Computed values

Au1 Ba2 O4 [I4/mmm] by r2SCAN → formation energy from the elements -1.82 eV/atom
BaMn₂As₂ (barium manganese arsenide) [I4/mmm], temperature: 300 by r2SCAN (remark: without scattering by spins) → max. principal κL (300 K, BTE, r2SCAN) 4.83 W/mK, isotopically pure average lattice thermal conductivity at 300 K (r2SCAN, BTE) 4.10 W/mK, BTE-calculated LTC along the a axis at 300 K using r2SCAN 4.83 W/mK, r2SCAN lattice thermal conductivity κL in the b direction at 300 K from the phonon Boltzmann equation 4.83 W/mK, lattice thermal conductivity κL in the c direction at 300 K from the phonon BTE with the r2SCAN functional 2.60 W/mK
Ca3 Si7 Sr1 Zn1 [P-6m2], spin-orbit: if heavy by linear response in r2SCAN → electron-phonon coupling constant λ 1.37
AgIn4Se5 [I4/m] by r2SCAN → formation energy from the elements -0.54 eV/atom
As1 Na1 S4 Zn1 [I-4] by r2SCAN+rVV10 → V/N 24.3 Å^3/atom
O6 Rh1 Sb1 Sn1 [Pc] by r2SCAN → magnetic moment per atom 0.00 Bohr magnetons per atom
Al2 As4 Zn3 [I-42m] by HSE06 → computed band gap 0.18 eV
Na2 O2 Pt1 [Immm], temperature: 300 by HSE06 → HSE06 κph(300 K) along the crystallographic c axis from the Peierls–Boltzmann equation 7.21 W/mK
(1 1 0)-oriented V1 W3 surface [Fm-3m] by r2SCAN → surface energy σ 3.44 J/m²
Cd1 Mg30 O32 Zn1 [P4/mmm] by r2SCAN → formation energy from the elements -2.86 eV/atom
Be2 Na1 Pt2 [I4/mmm] by phonons alone in r2SCAN, at 300 K → r2SCAN electron mean free path at 300 K 9.3 nm
Al4 Cu4 P12 Se4 Si7 [P-4] by HSE06 → computed minimum direct energy gap 1.79 eV, computed band-gap energy (incl. SOC) 1.76 eV, density ρ 3.44 g/cm3, energy above the lowest-energy combination of other phases 17 meV atom⁻¹